First-principles data

monoclinic K$_{2}$PbSeTe in #11 | DFT (r2SCAN) | E$_{form}$: -1.0 eV per atom
orthorhombic Ga$_{2}$AlSb$_{3}$ in #25, In substitutional on Ga (site 2 of 3), 1 in every 8 substituted | hybrid DFT (HSE06) | substitution energy: 0.1 eV